First-principles data

- ZrTiSn₂S₈ [P2/m, no. 10]: SOGGA11 density of states within about 0.4 eV of the Fermi level 0.145 states/eV per atom
- PtNb₂S₄Se₂ [C2/m, no. 12], neutral point defect V_{S} (next to 3 Nb), simulation box of 27 atoms: DFT-LDA density of states within about 0.4 eV of the Fermi level 0.284 states/eV per atom
- Mg₂MnRh₃ [P4/mmm, no. 123], neutral point defect V_{Mn}, simulation box of 24 atoms: GGA-PBEsol density of states within about 0.4 eV of the Fermi level 0.795 states/eV per atom, spin polarisation near the Fermi level 9.64 %, net spin moment of the cell 2.962 μB, largest spin moment on one atom 3.268 μB
- CaMg2Cu4 [I4/mmm], neutral Ca-on-Mg antisite, 28-atom cell: AM05 density of states within about 0.4 eV of the Fermi level 0.390 states/eV per atom
- V₂Pt₉Au [P4/mmm, no. 123], neutral point defect Au_{V}, simulation box of 24 atoms: GGA-PBEsol density of states within about 0.4 eV of the Fermi level 1.001 states/eV per atom, net spin moment of the cell 0.000 μB, largest spin moment on one atom 0.000 μB
- SrRuCuO5 [C2/c], neutral Cu vacancy, 32-atom cell: GGA-PBEsol density of states within about 0.4 eV of the Fermi level 0.612 states/eV per atom
- Y4SiPTe2 [P2/m], neutral Te vacancy (site 1 of 2), 32-atom cell: DFT-LDA density of states within about 0.4 eV of the Fermi level 0.381 states/eV per atom
- MgScNiCu [F-43m]: DFT-LDA density of states within about 0.4 eV of the Fermi level 0.663 states/eV per atom
- MoRh₇ [Fm-3m, no. 225], neutral point defect Cᵢ, simulation box of 32 atoms: HSE density of states within about 0.4 eV of the Fermi level 0.795 states/eV per atom
- HfTiTaPd [P4mm, no. 99]: GGA-PBEsol density of states within about 0.4 eV of the Fermi level 0.908 states/eV per atom
- Pt₉CuZn₂ [P4/mmm, no. 123]: HSE density of states within about 0.4 eV of the Fermi level 0.613 states/eV per atom
- Sc₂Rh₅B₂Si [P4/mbm, no. 127]: DFT-LDA density of states within about 0.4 eV of the Fermi level 0.277 states/eV per atom
- MnAu12Ag3 [P4/mmm], neutral Mn-on-Au antisite (site 3 of 5), 32-atom cell: DFT-LDA density of states within about 0.4 eV of the Fermi level 0.355 states/eV per atom, spin polarisation near the Fermi level -12.57 %, net spin moment of the cell 12.89 μB, largest spin moment on one atom 4.088 μB
- Sr₂Pt₄AlGe₃ [P-4m2, no. 115], point defect Si_{Ge} (4-fold site), sublattice concentration 1/12: r²SCAN density of states within about 0.4 eV of the Fermi level 0.513 states/eV per atom
- FeGe₂ [I4/mcm, no. 140], point defect Zn_{Ge}, sublattice concentration 1/16: HSE density of states within about 0.4 eV of the Fermi level 0.259 states/eV per atom, spin polarisation near the Fermi level 12.06 %, net spin moment of the cell 17.97 μB, largest spin moment on one atom 2.734 μB
- Rh₇In [Fm-3m, no. 225], point defect Cd_{In}, sublattice concentration 1/4: MS0 density of states within about 0.4 eV of the Fermi level 0.962 states/eV per atom